DFT results

Crystal & Space group & Case & Functional & Result \\
\hline
Fe$_2$PtNi$_2$ intermetallic & R$\bar{3}$m & on the lattice of Fe2CoNi2 & GGA-PBEsol & mean distance to the nearest neighbour 2.397 Å; mean distance from the Pt site to its 12 nearest neighbours 2.540 Å \\
MgTiO$_3$ (magnesium titanium oxide) & C2/m & +4.5% biaxial strain in the (001) plane, other dimensions held & GGA-PBEsol & mean distance to the nearest neighbour 1.930 Å; shortest distance from O to its first shell of neighbours 1.778 Å; longest distance from O to its first shell of neighbours 2.548 Å \\
LaSe & Fm-3m & on the lattice of LaS & DFT-LDA & mean distance to the nearest neighbour 2.885 Å; mean distance from the Se site to its 6 nearest neighbours 2.885 Å \\
Hf$_2$ZrS$_6$ (hafnium zirconium sulfide) & - & ultrathin sheet, +0.75% biaxial strain in its plane & GGA-PBEsol & mean distance to the nearest neighbour 2.539 Å; height between the outermost atoms 2.876 Å; shortest distance from Hf to its first shell of neighbours 2.536 Å; longest distance from Hf to its first shell of neighbours 2.541 Å \\
AgGaSeTe & Cm & -2.4% uniaxial strain along [001], other dimensions held & r²SCAN & mean distance to the nearest neighbour 2.628 Å; shortest distance from Te to its first shell of neighbours 2.775 Å; longest distance from Te to its first shell of neighbours 3.239 Å \\
Mg$_2$Zn$_5$S$_6$Se & R3m & on the lattice of Cd2Zn5S6Se & GGA-PBE & mean distance to the nearest neighbour 2.415 Å; mean distance from the Mg site to its 4 nearest neighbours 2.494 Å \\
CaMgRb2F6 & Fm-3m & +1% uniaxial strain along [001], other dimensions held & GGA-PBE & mean distance to the nearest neighbour 2.268 Å; shortest distance from F to its first shell of neighbours 2.037 Å; longest distance from F to its first shell of neighbours 2.291 Å \\
W$_3$SSe$_5$ & - & ultrathin sheet & GGA-PBE & mean distance to the nearest neighbour 2.503 Å; height between the outermost atoms 3.422 Å; lattice constant a 3.298 Å; lattice constant b 17.12 Å; mean distance from the W site to its 6 nearest neighbours 2.526 Å \\